Formula  Space group  Case  Functional  Result
monoclinic Sc2CoNiO6  P21/c  -  HSE06 hybrid DFT  magnetic moment 0.1 μB per atom
A15 Ta3Au  Pm-3n  -2.4% uniaxial strain along [110]  EAM (force field)  energy relative to the unstrained cell 3.783 meV/atom; uniaxial stress, positive in tension -2.587 GPa
Ti3Nb3Ge4  Amm2  -  DFT (PBEsol)  density of states within about 0.2 eV of the Fermi level 0.407 states/eV per atom
cubic Hf2Co6B  Fm-3m  -  DFT-LDA  density of states within about 0.2 eV of the Fermi level 0.974 states/eV per atom; largest spin moment on one atom 0.001 μB
trigonal La6Co2Ni  P-31m  -  r2SCAN meta-GGA  density of states within about 0.2 eV of the Fermi level 0.904 states/eV per atom; shear modulus (Hill average) 7.17 GPa; Young's modulus (Hill average) 19.29 GPa; elastic constant C11 41.39 GPa; elastic constant C12 19.18 GPa; elastic constant C13 11.00 GPa
TiTaO4  P2/c  -  MACE-MPA-0 (machine-learned potential)  formation energy -3.0 eV per atom
orthorhombic C10H6As4O4  Fmmm  -  DFT-LDA  density of states within about 0.4 eV of the Fermi level 0.063 states/eV per atom
TaCoAg2Al4  P4/mmm  -  MACE-MPA-0 (machine-learned potential)  formation energy -0.1 eV per atom
rhombohedral GaBN2  R3m  -  TASK  hole mass (harmonic mean over directions) 0.562 m_e
HfTi3CrC5  R3m  -  r2SCAN meta-GGA  volume 10 Å³ per atom
RbAg2AuS2  C2/m  C2/m order with 33% unlike pairs  r2SCANh  calculated band gap 2.7 eV
monoclinic CoNi2Cu5  C2/m  -  MACE-MPA-0 (machine-learned potential)  shear modulus (Hill average) 62.65 GPa; Young's modulus (Hill average) 164.8 GPa; Poisson's ratio (Hill average) 0.315; longitudinal speed of sound in a polycrystal 5.125 km/s; transverse speed of sound in a polycrystal 2.661 km/s; elastic Debye temperature 391.8 K
RhNiP  P4/nmm  -  MACE-MPA-0 (machine-learned potential)  volume 12 Å³ per atom
trigonal TiSTe  P3m1  on the lattice of HfSTe  r2SCAN+D3(BJ)  mean distance to the nearest neighbour 2.580 Å; mean distance from the Ti site to its 3 nearest neighbours 2.451 Å
tetragonal Ti2Nb2MoNi  P4mm  +1.5% biaxial strain in the (110) plane  HSE06 hybrid DFT  density of states within about 0.2 eV of the Fermi level 0.761 states/eV per atom
tetragonal NaNbWO6  P-421m  -  WC  calculated smallest direct gap 2.471 eV